gas-phase reaction Zr(NHMe)(OMe)3 → ZrH(OMe)3 + HN=CH2
functional: PBE0-D3(BJ)
magnitude of the transition state's imaginary frequency: 98 cm-1
C-H distance in the transition state (breaking bond): 2.191 Å
Zr-N distance in the transition state (breaking bond): 2.463 Å
Zr-H distance in the transition state (forming bond): 1.921 Å

polar orthorhombic (Pca21) HfO2 with La on 6.25% of the cation sites and F on 3.12% of the anion sites, σ = 0, Hf30La2O62F2 SQS (one configuration), lowest path found for P reversal of 32 f.u., no constraint on the path
functional: HSE06 on r2SCAN+rVV10 geometries
computed band gap (at the transition state): 5.94 eV

amorphous In-Ga-Zn oxide (In:Ga:Zn = 1:2:1), O atom (bonded to 2 Ga and 1 Zn; 3.45 Å from the defect) at interstitial H (charge -1; as H on metal; nearest metals In at 1.8 Å, Ga at 2.2 Å, Ga at 2.7 Å, Zn at 3.1 Å and In at 3.1 Å)
functional: LAK on r2SCAN geometries
remark: such values missed their lab check; a learned potential made the glass; usually not the lowest form at this charge
quadrupole coupling C_Q of ¹⁷O: 4.90 MHz

aqueous-phase scission of the silicon–nitrogen bond in Si(NH2)3-NHSi(CH3)3 (a molecular model for SiCN) by the F⁻ ion, 3 additional explicit H₂O, etchant at 1 mol L⁻¹, associative reaction path
functional: LC-ωPBE-D3(BJ)/SMD//B3LYP-D4
remark: this method missed its lab check
Gibbs energy of the product complex relative to the separated reactants (25 °C): 23.4 kJ/mol

amorphous Ga2O3, O vacancy (charge +1; the missing O was bonded to 3 Ga; nearest metals Ga at 1.8 Å, Ga at 1.8 Å, Ga at 1.9 Å, Ga at 3.4 Å and Ga at 3.5 Å)
functional: r2SCAN meta-GGA
remark: not checked against measurements; a learned potential made the glass; this form is never the stable one in HSE06
standard deviation of the whole ESR pattern from In, Ga and H hyperfine splittings: 100.3 mT
standard deviation of the whole ESR pattern from In, Ga and H hyperfine splittings (without the nucleus that adds most): 3.4 mT
participation ratio of the spin (as a share of a cell of about 180 atoms): 0.030

O_i in a stack of amorphous Al2O3 between W(110) electrodes at 6.2 excess O per square nanometre, separation of 1.4 Å from the electrode's top atomic plane facing interface 1, areal concentration 8.8×10¹³ cm⁻²
functional: LAK
remark: one site in one model; only its sign was checked against measurements
shift of the electron barrier (positive if the effective work function rises): 0.22 eV

gas-phase ion-pair dissociation e⁻ + NbCl4(NCO) → NbCl3(NCO)⁺ + Cl⁻ + e⁻
functional: PBE0-D3(BJ)//ωB97X-D3(BJ)
remark: not checked against measurements
thermochemical threshold energy at 0 K: 7.02 eV

a-InZnO (In:Zn = 1:5), O atom (bonded to 1 In and 3 Zn; 4.00 Å from the defect) at an O vacancy (charge +2; the missing O was bonded to 2 In and 2 Zn; nearest metals In at 1.8 Å, Zn at 2.2 Å, Zn at 2.5 Å, In at 2.9 Å and Zn at 3.2 Å)
functional: HSE06 on r2SCAN geometries
remark: such values missed their lab check; a learned potential made the glass
quadrupole coupling C_Q of ¹⁷O: 1.23 MHz

amorphous TiO2 with 4.1 OH per nm², TiCl4 adsorbed on a full inhibitor layer of butanethiol (bound by BuSH + OH* → C4H9S* + H2O; 2.7 per nm²), 1.46 nm² cell
functional: transition-state theory on optB88-vdW//r2SCAN+rVV10
remark: not checked against measurements; one patch of a glass that a learned potential made; with estimated vibrations
Arrhenius activation energy of molecular desorption (250 °C): 1.51 eV
log10 of the rate constant of molecular desorption in s⁻¹ (150 °C): -0.9
log10 of the rate constant of molecular desorption in s⁻¹ (250 °C): 2.6
log10 of the rate constant of molecular desorption in s⁻¹ (350 °C): 4.9

BMe3 adsorbed on hydroxylated α-Al2O3(0001), with 15.3 bridging OH per nm², associative (non-dissociative) adsorption at 0.73 nm⁻²
functional: r2SCAN+rVV10
remark: not checked against measurements
adsorption energy (negative if bound): -0.55 eV

gaseous W(PF3)4
functional: PBE0-D3(BJ)
shortest W-P distance (centre to ligand): 2.217 Å
longest W-P distance (centre to ligand): 2.339 Å
intrinsic atomic orbital charge on the central W: -0.51 e
Bader charge on the central W: 0.71 e

N on O's site in amorphous InGaZnO4, at an O site originally bonded to Ga at 1.89 Å, Zn at 2.02 Å, In at 2.18 Å
functional: r2SCAN meta-GGA
remark: a learned potential made the glass; not checked against measurements, and a related check on crystals missed; a single hole may be bound too weakly; one site in one model
transition level below conduction band (+1/0): 1.25 eV
transition level below conduction band (0/-1): 0.58 eV
transition level above valence band (+1/0): 0.11 eV
transition level above valence band (0/-1): 0.78 eV

pyridine adsorbed on GaN(0001), with OH on three in four of the top Ga atoms and H2O on the rest, associative (non-dissociative) adsorption at 0.95 nm⁻²
functional: HSE06-D3//r2SCAN+rVV10
remark: not checked against measurements; the slab has an unscreened polarization field; the surface is metastable, as it has a lower form
adsorption energy (negative if bound): -0.75 eV

bare TiN(100), reaction Ru(dmbd)(CO)3 → Ru(CO)3* + dmbd* (Ru(dmbd)(CO)3 = tricarbonyl(2,3-dimethylbutadiene)ruthenium) at a full inhibitor layer of ethanol (bound by EtOH → C2H5O* + ½ H2; 6.7 per nm²), 1.78 nm² cell, gas at 10 Pa
functional: transition-state theory on optB88-vdW//r2SCAN+rVV10
remark: not checked against measurements; from a constrained structure, not a true saddle; the final products' energy is unknown; with estimated vibrations
log10 of the net rate per site in s⁻¹, ignoring competing reactions (150 °C): -52.2
log10 of the net rate per site in s⁻¹, ignoring competing reactions (250 °C): -42.9
log10 of the net rate per site in s⁻¹, ignoring competing reactions (350 °C): -36.6

InP, F(P)
functional: HSE06 hybrid DFT
remark: a lower state may be missing
transition level above valence band (+2/0): 0.71 eV
transition level below conduction band (+2/0): 0.70 eV

Al (Fm-3m), under a constant hydrostatic tension of 2 GPa, in tension along [100], other stresses relaxed, stress and strain counted from the hydrostatic state
functional: r2SCAN meta-GGA
transverse strain (along [010], at 1% tensile strain): -0.3 %
transverse strain (along [010], at 2.5% tensile strain): -0.7 %
transverse strain (along [010], at 5% tensile strain): -1.4 %
transverse strain (along [010], at 7.5% tensile strain): -1.9 %
transverse strain (along [010], at 10% tensile strain): -2.3 %
transverse strain (along [010], at 12.5% tensile strain): -2.7 %

monoclinic HfO2 (P21/c), nearest-neighbor F(i)–F(O) pair, charge -1, spin 1/2, on the O site with 3 Hf at a mean 2.08 Å, about C1 symmetry, nucleus: Hf with 6 O at 2.12 to 2.23 Å and 2 F at 2.30 to 2.65 Å, with the most spin
functional: HSE06 hybrid DFT
net spin on the atom (in its Voronoi cell): 0.304 electrons
net s spin on the atom (in its PAW sphere): 0.002 electrons
net p spin on the atom (in its PAW sphere): 0.003 electrons
net d spin on the atom (in its PAW sphere): 0.265 electrons

Si(100) (2×1) reconstructed surface with every dimer atom capped by one H, reaction SiH2I2 → SiH2I* + I* (opening one of the surface's Si-Si bonds), supercell area 1.18 nm², p_gas = 10 Pa
functional: transition-state theory on optB88-vdW//r2SCAN+rVV10
remark: r2SCAN+rVV10 missed its lab check on sticking probabilities; with estimated vibrations
log10 of the rate constant of the reaction from the adsorbed state in s⁻¹ (250 °C): -3.8

Si(001)-(2×1):H surface, apart from the reacting sites, reaction SiH3CH3(g) → SiH3* + CH3* (dissociative adsorption; SiH3 goes to the Ge atom and CH3 to the Si atom) at the two atoms of one dimer (bare Si and bare Ge), A = 2.36 nm² per surface cell
functional: transition-state theory on ωB97M-V//r2SCAN+rVV10 with a CCSD(T) cluster correction
remark: r2SCAN+rVV10 missed its lab check on barriers
log10 of the rate of crossing the barrier in s⁻¹ (from the gas at 1 Torr, per free site, 400 °C): -6.0
log10 of the rate of crossing the barrier in s⁻¹ (from the gas at 1 Torr, per free site, 600 °C): -4.2
log10 of the rate of crossing the barrier in s⁻¹ (from the gas at 1 Torr, per free site, 800 °C): -3.1
log10 of the rate of crossing the barrier in s⁻¹ (from the gas at 1 Torr, per free site, 1000 °C): -2.3
log10 of the rate constant of crossing the barrier in s⁻¹ (from the adsorbed state, 400 °C): 1.0
log10 of the rate constant of crossing the barrier in s⁻¹ (from the adsorbed state, 600 °C): 3.5

an adlayer of atomic N on Mo/Si-terminated tetragonal MoSi2(110), 1.25 nm² cell
functional: RPBE//rev-vdW-DF2
remark: not checked against measurements; the surface itself rearranges; may be far too high, as forms that rebuild the surface were set aside
mean formation energy per adsorbate (12.0 per nm², against N2(g)): 0.04 eV
mean formation energy per adsorbate (13.6 per nm², against N2(g)): 0.15 eV
mean formation energy per adsorbate (16.8 per nm², against N2(g)): 0.47 eV

wurtzite Al0.67Sc0.33N with 8.33% Y on the cation sublattice, (0001) film, εxx = εyy = -3%, single SQS cell (Al28Sc16Y4N48), single ferroelectric domain
functional: r2SCAN meta-GGA
remark: not checked against measurements
elastic constant C11: 293 GPa
elastic constant C12: 160 GPa
elastic constant C13: 128 GPa
elastic constant C33: 259 GPa
elastic constant C44: 72 GPa

amorphous In-Ga-Zn oxide (In:Ga:Zn = 1:3:2), In atom (bonded to 5 O and 1 H; to 6 O without the defect; 1.89 Å from the defect) at an O vacancy holding one H (charge -1; as H on metal; the missing O was bonded to 1 In, 1 Ga and 2 Zn; nearest metals Zn at 1.4 Å, Ga at 1.6 Å, Zn at 2.3 Å, In at 2.4 Å and Ga at 3.4 Å)
functional: r2SCAN meta-GGA
remark: not checked against measurements; a learned potential made the glass; it may ionize in a larger cell; metals trap two of the electrons, and in HSE06 such forms are almost never as stable as charge +1; without the cell's charged background, about 0.2 eV higher per unit of positive charge; with the core hole its sign may differ
initial-state In 1s binding-energy shift (relative to its element's mean in the defect-free film): -0.17 eV
initial-state In 1s binding-energy shift (relative to the same atom without the defect): -0.32 eV

amorphous indium gallium zinc oxide with an atomic ratio of In:Ga:Zn = 10:1:1, O atom (bonded to 4 In; 3.81 Å from the defect) at an O vacancy holding one H (charge +1; as H on metal; the missing O was bonded to 4 In; nearest metals In at 2.1 Å, In at 2.2 Å, In at 2.3 Å, In at 2.6 Å and In at 3.5 Å)
functional: r2SCAN meta-GGA
remark: not checked against measurements; a learned potential made the glass; without the cell's charged background, about 0.2 eV higher per unit of positive charge; with the core hole its sign may differ
initial-state O 1s binding-energy shift (relative to its element's mean in the defect-free film): 0.20 eV
initial-state O 1s binding-energy shift (relative to the same atom without the defect): -0.54 eV

solution-phase binding step Cl⁻ + [PdCl3(H2O)]⁻ ⇄ [PdCl4]²⁻ + H2O (solvent: water)
functional: PBE0-D3(BJ)/SMD//B3LYP-D4 with no outer waters
remark: the same calculation in ωB97M-V/SMD missed its lab check; the method's mean absolute error on like measurements is 8.8 log units
log10 of the binding constant at 25 °C: 5.4

Na substituting for Pb at the head-to-tail 90° (101) domain wall in tetragonal PbTiO3, charge state -1, defect at fractional coordinates (0, 0, 0) of the nonpolar parent cell, one defect per 89 Å² of domain wall
functional: r2SCAN on r2SCAN+rVV10 geometries
remark: not checked against measurements; a lower bound
barrier for the same area of wall without the defect: 0.047 eV

bare Ge(100), with buckled dimers (p(2×2)), reaction B2H6 → B2H5* + H*, 1.28 nm² cell
functional: HSE06-D3(BJ)//r2SCAN+rVV10
remark: r2SCAN+rVV10 missed its lab check on barriers; a lower path may exist; other bonds change too
activation barrier (from the adsorbed state): 0.64 eV
transition-state energy (relative to the separated reactants): 0.18 eV

(101) face of alpha-cristobalite SiO2 carrying 4.9 hydroxyls per square nanometre as single silanols, surface O atom (bonded to Si, and to Mo of the adsorbate; 0.5 Å below the adsorbate-free surface's top heavy atom) beside the adsorbed product of the step O-Mo(NtBu)2(NMe2)* + H2O → O-Mo(NtBu)2(OH)* + HNMe2 (earlier: Mo(NtBu)2(NMe2)2 binds at O-H and loses NMe2 as HNMe2), adsorbate coverage of 0.61 per nm²
functional: PBEsol ΔSCF on r2SCAN+rVV10 geometries
remark: its lab check passed, but had no case like this; the product may have lower forms
core-level O 1s binding energy (from the vacuum level of the adsorbate-free surface, calibrated to one measured line): 536.92 eV
core-level O 1s binding-energy shift (relative to the substrate's own line): -1.02 eV

CpH adsorbed on Pt(111)
functional: rev-vdW-DF2
shortest bond from adsorbate C to surface Pt: 2.11 Å
longest C-C bond length within the adsorbate: 1.53 Å

parallel-plate capacitor of wurtzite-type AlN(0001) with both Ni(111) plates grounded, 8 cation layers, fcc nickel pseudomorphic to the film, single ferroelectric domain, abrupt junctions
functional: RPBE on r2SCAN+rVV10 geometries
remark: the same calculation in HSE06 missed its lab check
electron barrier (interface that the polarization points away from): 2.50 eV
electron barrier (interface that the polarization points toward): 2.75 eV
hole barrier (interface that the polarization points away from): 1.84 eV
hole barrier (interface that the polarization points toward): 1.60 eV

gas-phase EI fragmentation pathway PHF + e⁻ → PH + F⁺ + 2e⁻
functional: B2GP-PLYP-D3(BJ)//ωB97X-D3(BJ)
remark: not checked against measurements
thermochemical threshold energy at 0 K: 22.01 eV

β-Si3N4 (P63/m), interstitial Pt, net spin 1 μB at charge +1 and 0 μB at charge 0
functional: HISS
remark: such values missed their lab check
relaxation energy (charge +1, from the geometry of charge 0): 1.13 eV
relaxation energy (charge 0, from the geometry of charge +1): 1.44 eV

aqueous Sn(OH)3-OSn(OH)3 + HF reaction (Sn–O cleavage, SnO2 cluster model), no further explicit waters, etchant at 1 mol/L, a path on which the metal first binds the new group
functional: ωB97M-V/C-PCM//B3LYP-D4
remark: this method missed its lab check; the metal has fewer neighbors than in many solids, so may react far more easily than its film; the metal may hold too few waters; ωB97M-V's barriers on metals are below measured ones; forms with a further bridge, which can be much lower, were left out
Gibbs energy barrier at 25 °C (largest rise from the reactants or any minimum reached first): 66.5 kJ/mol
log10 of the Eyring rate per bond in s⁻¹ (25 °C, 1 mol/L of etchant): 1.1